- rhombohedral RbLaO2(0001)/cubic BP(111)A interface, coincidence cell 3: r2SCAN+rVV10 with HSE06 band edges valence-band edge of RbLaO2 above that of BP 0.735 eV, conduction-band edge of RbLaO2 above that of BP 3.53 eV
- cubic CrN(100)/tetragonal Hg2GeSe4(001) interface: r2SCAN+rVV10 with HSE06 band edges valence-band edge of CrN above that of Hg2GeSe4 0.390 eV, conduction-band edge of CrN above that of Hg2GeSe4 0.888 eV